CaLa₂Cu₄Si₄ (Immm) by DFT-r2SCAN -> formation energy -0.58 eV per atom
MoPd₁₂Ga₃ (P4/mmm) by DFT-r2SCAN -> resistivity–mean free path product along the worst axis 35.4 ×10⁻¹⁶ Ω m², current spin polarisation P 2 %
PdCuGa₆ (C2/m) by DFT-r2SCAN -> absorption cross section per particle volume (C_abs/V) for a small sphere immersed in water, 400 to 700 nm 9.6 μm²/μm³, absorption cross section per particle volume (C_abs/V) for a small sphere immersed in water, 700 to 1350 nm 3.2 μm²/μm³
spinel CdSc₂Se₄ by r²SCAN+rVV10 -> shear modulus G 20.9 GPa, elastic modulus 56.7 GPa, Poisson ratio (ν) 0.36, ρ 4.86 g/cm3, bulk modulus 66.8 GPa, universal anisotropy 1.1
Mg₂In₇ (P-31m) by DFT-r2SCAN -> ω_p 7.57 eV, Fermi-surface rms average of v_F 12.0 ×10⁵ m/s, ρ_0λ product 10.8 ×10⁻¹⁶ Ω m², lowest free-carrier plasma energy 6.88 eV, largest principal value of ω_p 7.90 eV, resistivity–mean free path product along the best axis 10.2 ×10⁻¹⁶ Ω m²
La₂CoCu (P4/mmm) by r²SCAN+SOC -> magnetic anisotropy constant K -0.19 MJ/m³, magnetic anisotropy energy (MAE) -0.11 meV per magnetic atom
Sc₄Cu₃Au₂ (C2/m) by DFT-r2SCAN -> Sc 3d electron count per atom (filled states) 1.9, centroid of the occupied Sc 3d PDOS (E_F = 0) -2.12 eV, Cu 3d electron count per atom (filled states) 9.7, centroid of the occupied Cu 3d PDOS (E_F = 0) -3.24 eV, Au 5d electron count per atom (filled states) 9.6, centroid of the occupied Au 5d PDOS (E_F = 0) -5.33 eV
Cs₃TiOF₅ (I4mm) by DFT-r2SCAN -> nearest-neighbour bond length d(Ti–O) 1.70 angstrom, nearest-neighbour bond length d(Ti–F) 1.94 angstrom, nearest-neighbour bond length d(Cs–F) 2.79 angstrom
TiCoNiPt (Pmmm) by DFT-r2SCAN -> formation energy -0.57 eV per atom
YScIrCu (F-43m) by DFT-r2SCAN -> DOS at the Fermi level (SOC included) 0.54 per eV per atom, spin-orbit-corrected cohesive energy E_coh 5.22 eV per atom
RbTlB₂Br₈ (R-3) by r²SCAN+rVV10 -> electron DOS effective mass 2.5 m0, effective density of states in the conduction band at room temperature 9.9e+19 per cm³, energy offset of the second conduction band from the first 0.13 eV, effective hole mass 4.3 m0, hole DOS effective mass 7.3 m0, effective density of states in the valence band at room temperature 5e+20 per cm³
SrCa3Au2 (Pmc21) by DFT-r2SCAN -> average net Bader charge per Sr atom 1.25 e, average net Bader charge per Ca atom 1.26 e, average net Bader charge per Au atom -2.52 e